## Cl6CsRe [R-3m], at 2 GPa
r²SCAN results
net magnetization: 0.25 Bohr magnetons per atom

## BaCs2Pb2Te4 [C2/m]
GGA-PBEsol results
a-axis lattice constant: 19.63 Å
length of lattice vector b: 4.599 Å
c: 9.538 Å
theoretical density: 5.782 g/cc
average nearest-neighbor distance ⟨dNN⟩: 3.210 Å
β (conventional cell): 117.7 deg

## BiLuMg2O6 [R3]
HSEsol results
remark: doubtful
hole effective mass mh* harmonically averaged over directions: 1.926 m0

## carbon disulfide [Cmce], at 1 GPa
HSE06+D3 results
atomic volume: 25.0 Å³/atom

## 1T-silicon ditelluride [P-3m1]
DFT-LDA results
average DOS within approximately ±0.2 eV of the Fermi level: 0.480 states/eV per atom
average Fermi velocity: 5.270 10⁵ m/s

## MoNb2Ta8W [I4/mmm]
r²SCAN results
a-axis lattice constant: 4.633 Å
c: 19.73 Å
theoretical density: 15.00 g/cc
average nearest-neighbor distance ⟨dNN⟩: 2.814 Å

## HgMg2Te4Zn [Pmm2]
AK13 results
calculated bandgap: 1.94 eV

## Cu2IrMo4Rh [P4/mmm], -4.5% biaxial strain in the (001) plane
GGA-PBEsol results
atomic volume: 13.2 Å³/atom

## C28H16N2 [C2/c], +3.6% shear strain between [010] and [001]
r2SCAN+D3(BJ) results
remark: doubtful
hole effective mass mh* harmonically averaged over directions: 4.813 m0

## AlAs2In2Sb [Imm2]
GGA-PBEsol results
bulk elastic modulus: 55 GPa

## Ga5In2P7 [R3m]
r²SCAN results
atomic volume: 21.8 Å³/atom

## Ge3Nb5 [I4/mcm], +1% biaxial strain in the (100) plane
r²SCAN results
average DOS within approximately ±0.4 eV of the Fermi level: 0.422 states/eV per atom
E_strain: 4.058 meV per atom
average of the two in-plane principal stresses (tension taken as positive): 3.796 GPa

## CdLiPS4 [I-4]
evGW0@r2SCAN results
calculated direct band gap: 5.317 eV

## Cd5SSeTe3 [R3m], R3m order with 21% unlike pairs
TM results
remark: doubtful: it includes the strain energy of another functional's geometry
E_rel (reference: R3m ordering, 14% unlike pairs): 0.603 meV per atom

## Ru2CoPt4Cu [P4/mmm], -1.5% biaxial strain in the (001) plane
rVV10 results
atomic volume: 14.5 Å³/atom

## B5Bi2PSb2 [I-4m2]
PET-OMAD-S (machine-learned potential) results
lowest optical-branch frequency at the BZ center (negative for an imaginary mode): 61.06 1/cm

## Cu4Ni3Rh [I4/mmm]
GGA-PBEsol results
average DOS within approximately ±0.2 eV of the Fermi level: 1.457 states/eV per atom
spin polarisation of the electronic states near the Fermi level: -43.44 %
largest on-site spin moment: 0.437 μB

## InPt2Y2 [P4/mbm]
HSE results
atomic volume: 22.0 Å³/atom

## Al5As4InP2 [P3m1], +2% uniaxial strain along [1-100]
TM results
hole effective mass mh* harmonically averaged over directions: 0.307 m0
uniaxial normal stress (compression negative): 2.086 GPa

## In4SSeTe4 [Cm], on the lattice of Sb4SSeTe4
HSEsol results
remark: doubtful: the gap is so narrow that the bands may be crossed or inverted
calculated direct band gap: 0.201 eV

## BiO6Pb2Ru [Fm-3m], on the lattice of Ba2RuBiO6
GGA-PBEsol results
average DOS within approximately ±0.2 eV of the Fermi level: 0.217 states/eV per atom
spin polarisation of the electronic states near the Fermi level: 49.48 %
largest on-site spin moment: 1.882 μB

## AlCo3Mo2 [Cmmm], at 4 GPa
r²SCAN results
a-axis lattice constant: 4.177 Å
length of lattice vector b: 12.94 Å
c: 2.688 Å
theoretical density: 9.046 g/cc
average nearest-neighbor distance ⟨dNN⟩: 2.412 Å
shortest Al–neighbor distance in the first coordination shell: 2.315 Å

## Mg2PbSeTe2 [Cm]
OFR2 results
remark: doubtful: it includes the strain energy of another functional's geometry
enthalpy of formation: -0.77 eV/atom

## CoCuSrZn [R3m]
MACE-MPA-0 (machine-learned potential) results
atomic volume: 20.8 Å³/atom

## rock-salt magnesium telluride
r²SCAN results
median energy of optical excitations: 4.893 eV

## Pt3Y [Pm-3m], on the lattice of YSn3
r²SCAN results
remark: doubtful
average Fermi velocity: 3.080 10⁵ m/s

## CdSeTe2Zn2 [P3m1], -0.75% uniaxial strain along [11-20]
TASK results
calculated bandgap: 1.35 eV

## Mg5SSeTe3 [R3m], +2.4% uniaxial strain along [1-100]
LAK results
calculated direct band gap: 2.424 eV

## AgAuIn2Pd2 [P3m1], +3% biaxial strain in the (0001) plane
HSE results
average DOS within approximately ±0.2 eV of the Fermi level: 0.293 states/eV per atom

## Au3Cu2 [P-3m1]
HSE results
calculated bandgap: 0.00 eV

## Be2Cd3SSe4 [I-4m2], +1.5% biaxial strain in the (001) plane
GGA-PBEsol results
effective mass of electrons: 0.12 m0

## BaFLuTe2 [P4/mmm]
r²SCAN results
bulk elastic modulus: 51 GPa